DFT results

ZrWCoSi2 (space group I-4m2, No. 119), +3% equibiaxial strain in (001), other strain components zero by GGA-PBEsol → average nearest-neighbor distance ⟨dNN⟩ 2.510 angstrom, smallest first-neighbour distance of zirconium 2.962 angstrom, maximum first-shell Zr–neighbour separation r_max 2.962 angstrom
SrCu2GeS4 (space group P3221, No. 154), uniaxial ε_[11-20] = +4.5%, ε⊥ = 0 by HSE → average nearest-neighbor distance ⟨dNN⟩ 2.374 angstrom, smallest first-neighbour distance of strontium 3.125 angstrom, maximum first-shell Sr–neighbour separation r_max 3.970 angstrom